compound & space group & theory & result \\
\hline
BiInWO6 & No. 163 & r²SCAN & shortest W–O bond length 1.93 Å; shortest In–O bond length 2.15 Å; shortest Bi–O bond length 2.38 Å \\
Ce3Ru4Sn13 & Pm-3n & r²SCAN & shortest Ru–Sn bond length 2.66 Å; Sn–Sn nearest-neighbor distance 3.02 Å; shortest Ce–Sn bond length 3.41 Å \\
La10Al5Br4 & No. 140 & r2SCAN+rVV10 & Al–Al nearest-neighbor distance 2.76 Å; shortest La–Br bond length 3.10 Å; shortest La–Al bond length 3.19 Å \\
Cs2NiTe2 & No. 71 & r2SCAN+rVV10 & shortest Ni–Te bond length 2.55 Å; shortest Cs–Te bond length 3.80 Å \\